Computed values

According to DFT-r2SCAN, RuTlNaF6 (space group P312, No. 149) has a magnitude of the Ru spin magnetic moment with spin-orbit coupling of 1.18 μ_B and a total spin magnetic moment with spin-orbit coupling of 1.99 μB per formula unit.
According to DFT-r2SCAN, Sn2Pt5Ba (space group Immm, No. 71) has a reflectance at 450 nm of 53 %, a reflectance at 550 nm of 62 %, a reflectance at 633 nm of 61 % and a reflectance at 650 nm of 61 %.
According to DFT-r2SCAN, Pd2MgSc (space group Fm-3m, No. 225) (remark: metallic, and in good metals electrons carry most of the heat) has a K/μ of 3.29, a longitudinal wave velocity of 4.76 km s⁻¹, a shear wave velocity of 2.21 km s⁻¹, an average elastic wave velocity v_m of 2.49 km s⁻¹, a Debye temperature (Θ_D) of 289 K and a minimum lattice thermal conductivity of 0.78 W/m-K.
At the DFT-r2SCAN level, Nb4BBi2 (space group I4/m, No. 87) shows a mean Bader charge on niobium atoms of 0.71 e, a mean Bader charge on boron atoms of -1.23 e and a mean Bader charge on bismuth atoms of -0.81 e.
At the r2SCAN shifted to the HSE06 gap level, Na2GeTeS4 (space group I-4, No. 82) shows a calculated absorption onset relative to the band gap of 0.06 eV, a direct-transition absorption onset at α = 10 × 10⁴ cm⁻¹ of 2.84 eV, a direct contribution to the absorption coefficient at 589 nm of 0.00 per μm and a η_max of an ideal 0.5 μm thick solar cell (direct transitions only) of 8.1 %.
At the DFT-r2SCAN level, La2Sc3Si4 (space group P21/c) shows a calculated bandgap energy of 0.00 eV.
At the DFT-r2SCAN level, TaScC (space group Pmmn, No. 59) shows a C11 of 290 GPa, a C12 of 85.3 GPa, a C13 of 67.6 GPa, a C22 of 471 GPa, a C23 of 68.3 GPa and a C33 of 148 GPa.
At the r2SCAN shifted to the HSE06 gap level, Ga3LiCs2F12 (space group R-3m, No. 166) shows a n(0) of 1.46, an ε_∞ of 2.13, an index of refraction at 589 nm of 1.47, an optical birefringence (λ → ∞) of 0.011, a birefringence at a wavelength of 589 nm of 0.011 and a ν_d of 98.
According to DFT-r2SCAN, Bi2SnBa2 (space group Cmc21, No. 36) has an E_g (r2SCAN, no SOC) of 0.15 eV.
At the DFT-r2SCAN level, AlMnCu2Se4 (space group I-4, No. 82) shows an ω_p of 2.09 eV, a root-mean-square Fermi velocity of 2.88 ×10⁵ m/s, a ρλ of 37.6 ×10⁻¹⁶ Ω m², a smallest principal plasma frequency of 2.08 eV, a maximum plasma frequency of 2.10 eV and a product of bulk resistivity and mean free path (ρ_0λ) along the optimal axis of 35.8 ×10⁻¹⁶ Ω m².
At the DFT-r2SCAN level, AlW5Nb6 (space group Immm, No. 71) shows a CIELAB lightness L* of 81, a color coordinate a* of 1, a b* coordinate in CIELAB colour space of 4 and a CIE 1976 a,b chroma of 5.
According to r2SCAN+rVV10, RuCs3Br7 (space group P4/mbm, No. 127) has a hull distance of 47 meV atom⁻¹, an atomisation energy per atom of 3.09 eV per atom and a theoretical density of 4.40 g/cm³.
At the DFT-r2SCAN level, InAu3Y (space group Pmmn, No. 59) shows an In 5p electron count per atom (filled states) of 2.4 and an occupied In 5p band centre relative to E_F of -3.34 eV.
According to DFT-r2SCAN, Sn4Zn3AgBa2 (space group P-4m2, No. 115) has a ρλ figure of merit along the worst transport axis of 37.1 ×10⁻¹⁶ Ω m².
According to DFT-r2SCAN, FeNi4Pt4 (space group I4/mmm) has a g(E_F) of 0.56 per eV per atom.
According to DFT-r2SCAN, BiGa4In (space group F-43m, No. 216) has a g(E_F) of 0.50 per eV per atom.
According to DFT-r2SCAN, Pd3Ba4 (space group R-3m, No. 166) has a volume-specific absorption cross-section σ_abs/V of a small sphere in H₂O (400–700 nm) of 22 μm²/μm³ and a volume-specific absorption cross-section σ_abs/V of a small sphere in H₂O (700–1350 nm) of 7.6 μm²/μm³.
According to DFT-r2SCAN, Pd9TaSc2 (space group P4/mmm, No. 123) has a ρλ figure of merit along the worst transport axis of 32.6 ×10⁻¹⁶ Ω m².
According to DFT-r2SCAN, SnZnY2 (space group P21/m, No. 11) has a mean atomic volume of 25.8 A^3/atom.
According to r2SCAN+U, VRbCs2F6 (space group R-3m, No. 166) has a Bader volume averaged over Cs sites of 35.4 Å^3, a Bader volume averaged over Rb sites of 23.3 Å^3, a Bader volume averaged over V sites of 7.7 Å^3 and a Bader volume averaged over F sites of 15.8 Å^3.
At the DFT-r2SCAN level, Ti3PN (space group Cmcm, No. 63) shows an imaginary part of the dielectric constant due to interband transitions at 0.5 eV of 59, an imaginary part of the dielectric constant due to interband transitions at 0.75 eV of 50, an imaginary part of the dielectric constant due to interband transitions at 1 eV of 42, an imaginary part of the dielectric constant due to interband transitions at 1.25 eV of 33, an imaginary part of the dielectric constant due to interband transitions at 1.5 eV of 30 and an imaginary part of the dielectric constant due to interband transitions at 2 eV of 22.
At the DFT-r2SCAN level, AlRu5Nb4 (space group P4/mmm, No. 123) shows a g(E_F) of 0.68 per eV per atom.
According to DFT-r2SCAN, Pd2MnTi (space group I4/mmm, No. 139) has an unscreened free-carrier plasma energy ħω_p of 2.09 eV, a minimum unscreened plasma energy over polarizations of 1.89 eV, a ħω of the lowest plasmon of 9.92 eV, an opaque-surface solar absorptance α_sol of 43 %, a luminous transmittance of a 10 nm thick film of 20 % and a width of the hyperbolic region of 0.00 eV.
At the DFT-r2SCAN level, ReLi5O5 (space group C2/m, No. 12) shows a total magnetic moment per atom of 0.00 μB/atom.